Calculated properties

crystal	space group	theory	electronic density of states near the Fermi level (within about 0.2 eV) [states/eV per atom]	Fermi velocity averaged over the Fermi surface [10⁵ m/s]	Hill-averaged shear modulus GH [GPa]	modulus of elasticity (Hill average) [GPa]	stiffness matrix element C11 [GPa]	stiffness matrix element C12 [GPa]	experiment
Ru	Fm-3m	DFT-LDA	1.015	7.173	216.9	541.4	551.2	261.9	Ru (P63/mmc): shear modulus = 172 GPa, Young's modulus = 414 GPa (annealed)